formula, symmetry, case, theory, remark, theoretical band gap [eV]
NpOI, #129, "freestanding sheet, 2-layer", rVV10, doubtful, 0.00